a dielectric-dependent hybrid + spin-orbit coupling predicts that Sr0.5Pb0.5Zr0.5Hf0.5O3/KNbO3 on KNbO3(001) has a ΔEv (first layer relative to the second layer) of 0.793 eV, a calculated bandgap of the first layer of 3.928 eV and a calculated bandgap of the second layer of 2.889 eV.
a dielectric-dependent hybrid + spin-orbit coupling gives the β-Al₁.₅In₀.₂₅Ga₀.₂₅O₃/β-AlGaO₃ heterojunction, (010) orientation, at the in-plane lattice constant of β-Ga₂O₃ (remark: this method failed a lab check: barrier for holes) a ΔEv (first layer relative to the second layer) of -0.197 eV.
a dielectric-dependent hybrid + spin-orbit coupling gives the CaHfO₃/PbHf₀.₂₅Sn₀.₇₅O₃ heterojunction, (001) orientation, at the in-plane lattice constant of CaHfO₃ a ΔEv (first layer relative to the second layer) of -0.868 eV, a calculated bandgap of the first layer of 6.698 eV and a calculated bandgap of the second layer of 3.348 eV.
a dielectric-dependent hybrid + spin-orbit coupling gives the BiScO₃/Ba₀.₅Sr₀.₅HfO₃ heterojunction, (001) orientation, at the in-plane lattice constant of BaZr₀.₅Ti₀.₅O₃ a ΔEv (first layer relative to the second layer) of 1.033 eV, a calculated bandgap of the first layer of 3.434 eV and a calculated bandgap of the second layer of 5.967 eV.
a dielectric-dependent hybrid + spin-orbit coupling predicts that LaScO3/La0.5Y0.5In0.25Lu0.75O3 on La0.5Y0.5In0.25Lu0.75O3(001) has a ΔEv (first layer relative to the second layer) of -0.258 eV, a calculated bandgap of the first layer of 6.086 eV and a calculated bandgap of the second layer of 5.881 eV.
HSE06 + spin-orbit coupling gives the ZnSSe (Se fraction 0.8125)/Ge heterojunction, (110) orientation, at the in-plane lattice constant of Ge a ΔEv (first layer relative to the second layer) of -1.618 eV, a calculated bandgap of the first layer of 2.360 eV and a calculated bandgap of the second layer of 0.716 eV.
a dielectric-dependent hybrid + spin-orbit coupling predicts that the β-(Al₀.₁₂₅Ga₀.₈₇₅)₂O₃/β-Al₀.₂₅In₀.₂₅Ga₁.₅O₃ heterojunction, (001) orientation, at the in-plane lattice constant of β-Al₀.₂₅In₀.₂₅Ga₁.₅O₃ (remark: this method failed a lab check: barrier for holes) has a ΔEv (first layer relative to the second layer) of 0.030 eV.
a dielectric-dependent hybrid + spin-orbit coupling predicts that Sr0.5Pb0.5SnO3/Ba0.5Sr0.5ZrO3 on Ba0.5Sr0.5ZrO3(001) has a ΔEv (first layer relative to the second layer) of 0.809 eV, a calculated bandgap of the first layer of 3.025 eV and a calculated bandgap of the second layer of 5.496 eV.
a dielectric-dependent hybrid + spin-orbit coupling gives the SrSn₀.₅Ge₀.₅O₃/NaTaO₃ heterojunction, (001) orientation, at the in-plane lattice constant of SrTiO₃ a ΔEv (first layer relative to the second layer) of 0.047 eV, a calculated bandgap of the first layer of 3.651 eV and a calculated bandgap of the second layer of 4.452 eV.
a dielectric-dependent hybrid + spin-orbit coupling gives BaZrO3/Ba0.5Pb0.5HfO3 on SrZr0.5Hf0.5O3(001) a ΔEv (first layer relative to the second layer) of -0.847 eV, a calculated bandgap of the first layer of 5.293 eV and a calculated bandgap of the second layer of 4.372 eV.
HSE06 + spin-orbit coupling gives In0.1875Al0.4375Ga0.375N/GaN on GaN(0001) (remark: this method failed a lab check: barrier for holes) a ΔEv (first layer relative to the second layer) of -0.061 eV.
HSE06 + spin-orbit coupling predicts that the ZnO/MgZnO (Mg fraction 0.25) heterojunction, (101̄0) orientation, at the in-plane lattice constant of GaN (remark: this method failed a lab check: barrier for holes) has a ΔEv (first layer relative to the second layer) of 0.234 eV.
a dielectric-dependent hybrid + spin-orbit coupling gives Ba0.5Sr0.5Zr0.25Hf0.75O3/BiScO3 on BiScO3(001) a ΔEv (first layer relative to the second layer) of -1.341 eV, a calculated bandgap of the first layer of 5.897 eV and a calculated bandgap of the second layer of 3.488 eV.
a dielectric-dependent hybrid + spin-orbit coupling predicts that the CaZr₀.₅Sn₀.₅O₃/SrZrO₃ heterojunction, (001) orientation, at the in-plane lattice constant of KTaO₃ has a ΔEv (first layer relative to the second layer) of -0.162 eV, a calculated bandgap of the first layer of 6.653 eV and a calculated bandgap of the second layer of 5.897 eV.
HSE06 + spin-orbit coupling predicts that the InAlN (In fraction 0.0625)/AlGaN (Al fraction 0.8125) heterojunction, (0001) orientation, at the in-plane lattice constant of AlN (remark: this method failed a lab check: barrier for holes) has a ΔEv (first layer relative to the second layer) of 0.114 eV.
a dielectric-dependent hybrid + spin-orbit coupling gives the CaSn₀.₅Ti₀.₅O₃/Ba₀.₅Sr₀.₅GeO₃ heterojunction, (001) orientation, at the in-plane lattice constant of CaSn₀.₅Ti₀.₅O₃ a ΔEv (first layer relative to the second layer) of -0.487 eV, a calculated bandgap of the first layer of 5.315 eV and a calculated bandgap of the second layer of 1.536 eV.